gaseous AsH2(NEtMe) was studied in PBE0-D3(BJ), where its d_min(As-H), central atom to ligand equals 1.521 Å, its maximum As-H distance between the central atom and its ligands equals 1.540 Å, its As-N internuclear separation (center-ligand) equals 1.846 Å, its IAO atomic charge at the As centre equals 0.35 e and its q_Bader(As), central atom equals 1.05 e.

gaseous AsH2(NiPr2) was studied in PBE0-D3(BJ), where its d_min(As-H), central atom to ligand equals 1.522 Å, its maximum As-H distance between the central atom and its ligands equals 1.538 Å, its As-N internuclear separation (center-ligand) equals 1.841 Å, its IAO atomic charge at the As centre equals 0.35 e and its q_Bader(As), central atom equals 1.06 e.